Crystal, Space group, Method, Remark, "Final-state energy EFS for O2 dissociation (adjacent fragments, RPBE) [eV]"
Pd6Ag5Sb (113), Pmmm, RPBE, "on (113), next to Ag, Pd and Sb", -0.72